Simulation summary

AgPb [P4/mmm, no. 123], 1 + 1 superlattice by DFT (PBE) -> ρ_0λ along c 10.57 10⁻¹⁶ Ω m²
MoS3SeW [P3m1, no. 156], 2 + 2 superlattice by HSE06@PBE -> computed bandgap energy 1.21 eV
Ag2BiLi4Sb [P4/mmm, no. 123], 1 + 1 superlattice by r2SCAN+D3(BJ) (remark: doubtful: the cells may differ in a second way, such as a distortion that only some of them made, so their differences needn't come from the stated change) -> V/N 17.7 Å3/atom
AlGaHgS4 [P2, no. 3], 2 + 2 superlattice by HSE06@PBE -> computed bandgap energy 2.96 eV
MoTe2, ultrathin sheet, two layers, turned 180°, Te over Mo by HSE06@PBE (remark: doubtful: the step to a band edge, which was taken from another method's bands, may not hold here) -> ionisation energy 4.80 eV
MoSe2, ultrathin sheet, two layers, parallel, Se over Se by HSE06@PBE -> ionisation energy 5.44 eV
cubic KNbO3 by GW (G0W0@PBEsol) -> computed bandgap energy 2.49 eV
BiSbSe2Te, ultrathin sheet, two layers, turned 180°, Se over Se by PBE0@PBE -> computed minimum vertical band gap 2.024 eV